Q: What does BEEF-vdW on rescaled rev-vdW-DF2 geometries give for the Al/Ru-terminated (110) face of RuAl with one zirconium atom substituted at a top-layer aluminum site (remark: the same calculation in rev-vdW-DF2 missed its lab check on pure metals)?
A: The reaction energy ΔE for host + Zr(s) → Zr-substituted host + Al(s) is -0.42 eV and the energy of the impurity at this site relative to the same kind of site 4.2 Å deep (negative means more stable here) is -0.40 eV.

Task: estimate the PBEsol result for the band of the Si-H stretch of SiH bonded to Ge and two Si (one mode per cell) beside the reacting site before the step SiHCl3(g) → SiHCl2* + Cl* (at two bonded surface atoms (bare Ge and bare Ge)) on otherwise hydrogen-covered silicon (110) face (1.3 nm² cell).
Answer: harmonic wavenumber 2061 cm^-1